PBEsol ΔSCF on r2SCAN+rVV10 geometries gives a Ga atom (in CH3Ga; bonded to C, and to 3 Pt of the surface) of reacted GaMe3 (split into CH3Ga (on Pt) and 2 × CH3 (on Pt)) on clean Pt(111) surface (surface coverage 0.94 nm⁻²) (remark: not checked against measurements; other products may be lower) a work-function-corrected Ga 2p3/2 core-level shift relative to Ga bonded to 3 C in gaseous GaMe3 (adsorbate-free surface Φ added) of -0.99 eV. HSE06 ΔSCF on r2SCAN+rVV10 geometries gives a surface Ga atom (bonded to 5 O, and to N of the adsorbate; 1.7 Å below the adsorbate-free surface's top heavy atom) beside the adsorbed product of the step O-H* + Ti(NMe2)4 → O-Ti(NMe2)3* + HNMe2 on hydroxylated β-Ga2O3(010), with 5.8 terminal OH and 5.8 bridging OH per nm² (coverage 0.73 per nm²) (remark: its lab check passed, but had no case like this; the product may have lower forms) a Ga 2p3/2 chemical shift referenced to the substrate's own Ga 2p3/2 line of -0.38 eV. HSE06 ΔSCF on r2SCAN+rVV10 geometries gives a Ga atom (in C2H6Ga; bonded to 2 C, and to 2 O of the surface) of the adsorbed product of the step O-H* + GaMe3 → O-GaMe2* + CH4 on Ge(100)-(2×1):H,OH with one of each on every dimer and all OH along the same edge of the row (surface coverage 0.78 nm⁻²) (remark: not checked against measurements; the product may have lower forms) a Ga 2p3/2 core-level shift (CLS) from gallium coordinated to 3 C in an isolated GaMe3 molecule of -1.58 eV. HSE06 ΔSCF on r2SCAN+rVV10 geometries gives a Ga atom (bonded to 3 C, and to O of the surface) of intact adsorbed GaEt3 on OH-terminated m-ZrO<sub>2</sub>(-111) (4.5 bridging OH nm⁻²) (surface coverage 0.75 nm⁻²) (remark: not checked against measurements; a bond of the surface opens) a ΔE<sub>B</sub>(Ga 2p3/2) referenced to Ga bonded to 3 C in gas-phase Ga(C2H5)3 of -2.16 eV.